Calculations on Au on Si's site in zinc-blende SiGe (space group F-43m) (an ordered alloy, charge +1, spin 1, about C1 symmetry, nucleus: Ge with 3 Si at 2.39 to 2.40 Å and 1 Au at 2.50 Å, 2.5 Å from the atom with the most spin) with DD-PBE0 on HSE06 geometries (remark: the ground state is unsure) yield a spin density integrated over the atom's Voronoi cell of 0.225 electrons.
With DFT-PBEsol, we obtain for the band of the symmetric Ru-C stretch of CH bonded to two C and Ru (mixed with the motion of the slab's own bonds; one mode per cell) at the reacting site after the step Si-H* + Ru(EtCp)(dmpd) → Si-Ru(EtCp)* + Hdmpd (dmpd = 2,4-dimethylpentadienyl) on Si(100)-(2×1):H with one H bonded to each Si of every dimer (1.2 nm² cell) (remark: not checked against measurements; the product may have lower forms; less sure, as it couples to atoms that were held) an IR intensity per cell from the dynamic dipole normal to the surface of 3.1 km/mol.
Calculations on an In atom (with a share of the trapped electrons; neighbours O at 2.15, 2.21, 2.28 and 2.63 Å; nearest metal In at 2.77 Å; 3.51 Å from the defect) at interstitial H (charge -1; as a hydroxyl; nearest metals Ga at 2.4 Å, Ga at 2.4 Å, Ga at 2.5 Å, Ga at 2.7 Å and In at 2.9 Å) in non-crystalline In-Ga oxide of metal composition In:Ga = 1:2 with DFT (r2SCAN) (remark: a learned potential made the glass; metals trap two of the electrons, and in HSE06 such forms are almost never as stable as charge +1; includes a lasting rearrangement of the glass) yield a change in atomic-sphere s occupancy Δn$_{s}$ (same atom, with the defect minus without) of 0.20.
With hybrid DFT (HSE06), we obtain for Sb on Hf's site in HfZrO4 (space group Pc) (net spin 1 μB at charge -2 and 0 μB at charge -3, in a metastable form at charge -3) (remark: one charge is never the lowest (negative U); the same atoms are lower as another defect; from an extrapolated curve; such barriers missed their lab check, and real ones can be far lower) a Marcus activation energy for electron capture by the defect in charge state -2 of 0.08 eV.
With ωB97X-D3(BJ), we obtain for the abstraction reaction Cu(iPr-amd) + O -> Cu(CH$_{3}$CH(CH$_{3}$)NC(CH$_{2}$)NCH(CH$_{3}$)CH$_{3}$) + OH (gas phase) (iPr-amd: N,N'-diisopropylacetamidinate) a length of the first reactant's carbon–hydrogen bond undergoing reaction of 1.10 Å, a MBO of the reacting C–H bond in reactant 1 of 0.94, a Hirshfeld charge of Cu in the first reactant of 0.36 e and a C Hirshfeld charge (reaction site, first reactant) of -0.11 e.
Calculations on an O atom (bonded to 2 In and 2 Zn; 2.02 Å from the defect) at interstitial H (charge +1; as a hydroxyl; nearest metals Zn at 2.4 Å, Zn at 2.5 Å, Zn at 2.5 Å, Zn at 2.7 Å and In at 3.2 Å) in a-InGaZnO (In:Ga:Zn = 1:1:4) with DFT (r2SCAN) (remark: not checked against measurements; a learned potential made the glass; without the cell's charged background, about 0.2 eV higher per unit of positive charge; with the core hole its sign may differ) yield an initial-state ΔBE(O 1s) vs. the O mean in the defect-free film of 0.08 eV and a defect-induced initial-state shift in the O 1s binding energy of the same atom of 0.28 eV.
With LAK on r2SCAN geometries, we obtain for an O atom (bonded to 3 In; 2.87 Å from the defect) at an O vacancy with one H 3.6 Å away (charge -1; as H on metal; the missing O was bonded to 3 In and 1 Ga; the metals nearest to the vacant site are Zn at 1.5 Å, Ga at 1.6 Å, In at 2.5 Å, Zn at 2.8 Å and Zn at 3.5 Å) in amorphous In-Ga-Zn oxide (In:Ga:Zn = 3:1:2) (remark: such values missed their lab check; a learned potential made the glass; it may ionize in a larger cell; metals trap two of the electrons, and in HSE06 such forms are almost never as stable as charge +1) a ¹⁷O quadrupolar coupling constant C_Q of 3.90 MHz.
Calculations on a regular Si-O bond near the interface of SiO2 on GaN(1-100) (1.3 Å into the amorphous SiO2 from interface 1, total charge 0, reaction: among the atoms of Si-O + a free H atom, a step that forms O-H) with HISS (remark: one path at one site in one model; a more direct path may be much lower; not checked against measurements) yield a forward energy barrier of 1.39 eV.
Calculations on the reaction Si-N + HBr → Si-Br + H-N of one molecule with one Si-N bond in amorphous Si$_{4}$O$_{5}$N$_{2}$ network (lowest found in a search over such bonds) with PBE0-D3(BJ) on r2SCAN+rVV10 geometries (remark: barely checked against measurements; a learned potential made the glass; probably about 0.2 eV too low, to judge by coupled cluster on molecules; the attacked bond doesn't fully break) yield a transition state energy E$_{TS}$ (referenced to the free gas and pristine glass) of -0.27 eV.
Calculations on the 13 O atoms (those within 4 Å of the defect) at an O vacancy (charge 0; the missing O was bonded to 2 In and 1 Ga; nearest metals Ga at 1.5 Å, In at 1.9 Å, In at 2.4 Å, In at 3.2 Å and Ga at 3.3 Å) in amorphous In-Ga oxide (In:Ga = 2:1) with DFT (r2SCAN) (remark: not checked against measurements; a learned potential made the glass) yield a mean O 1s binding energy shift in the initial-state approximation, relative to the same atoms without the defect of 0.03 eV.
With transition-state theory on r2SCAN+rVV10, we obtain for the etch step (*O)3Si(OH) + HF(g) + NH3(g) → (*O)2SiF(OH) + *OH + NH3(g) (HF breaking the Si-O back bond, with NH3 as the proton's relay) on amorphous SiO2 with 2.1 OSiMe3 and 2.1 OH per nm² (at the Si that starts bonded to O at 1.60, O at 1.61, O at 1.62 and O at 1.65 Å, whose 1.61 Å bond breaks, 1.45 nm² cell) (remark: this method missed its lab check on barriers; a lower path may exist; a proton is already shared or passed in the adsorbed state; one patch of a glass that a learned potential made; one site of one small amorphous model; the products lie above the transition state) a decadic logarithm of the barrier-crossing rate constant in s⁻¹ from the adsorbed state at 25 °C of -14.4, a decadic logarithm of the barrier-crossing rate constant in s⁻¹ from the adsorbed state at 250 °C of -2.4 and a decadic logarithm of the barrier-crossing rate constant in s⁻¹ from the adsorbed state at 600 °C of 4.0.
With rev-vdW-DF2, we obtain for the band of the antisymmetric Rh-O stretch of O bonded to three Rh (2 modes per cell) at the reacting site after the step OMe* → O* + CH3* (earlier: OMe is adsorbed alone) on clean Rh(111) (1.0 nm² cell) (remark: not checked against measurements; the product may have lower forms) an IR intensity per cell from the dynamic dipole normal to the surface of 0.0 km/mol.
Calculations on randomly placed Ru atoms on Al sites in Ru2Al3 (space group I4/mmm) (6.0 per 100 lattice sites, or 10% of the Al sites, begun with parallel moments, atoms at rest, averaged over directions, two spin channels in parallel) with LDA + Kubo-Greenwood on PBEsol geometries (remark: over 15% unsure, as the sampled cells differ; spin mixing could raise it) yield a residual (zero-temperature) resistivity of 180 micro-ohm cm and a ratio of residual resistivity ρ$_{0}$ to defect content of 30 μΩ cm per % of sites.
With TASK, we obtain for N on Si's site with added H near the interface of SiO2 on Si0.75Ge0.25(001) strained to Si (8.1 Å into the Si0.75Ge0.25 from interface 1) (remark: one site in one model; one charge is only metastable; the passivant doesn't stay bonded at the defect; the same calculation in HSE06 missed its lab check) a thermodynamic charge transition level ε(+1/0) referenced to the Si$_{0.75}$Ge$_{0.25}$ valence band maximum of -0.80 eV.
With r2SCAN+rVV10//rev-vdW-DF2, we obtain for Cl-precovered Mo(110) (8.9 Cl per nm²) with adsorbed CH$_{3}$CHOH (1.12 nm² cell) (remark: the same calculation in rev-vdW-DF2 missed its lab check on clean surfaces; the layer rearranges into a higher form than its reference, and a lower one may exist; an adsorbed state may be short-lived) a formation energy referenced to gas-phase CH$_{4}$, H$_{2}$O and H$_{2}$ of 3.02 eV and a change in E$_{ads}$ with respect to the pristine surface (positive = less strongly bound) of 1.98 eV.
Calculations on the reaction C(CH3)3* → H* + CH2C(CH3)2(g) (β-hydride elimination; the group's β H atom goes to the In atom that bore the alkyl) at two bonded surface atoms (In-C(CH3)3 and bare P) on otherwise clean InP(111)A-2×2 (1.80 nm² cell) with rev-vdW-DF2//r2SCAN+rVV10 (remark: not checked against measurements; its electronic state is in doubt) yield an energy of reaction to the adsorbed products (desorption not included) of 0.57 eV and a desorption energy of the volatile product of 0.60 eV.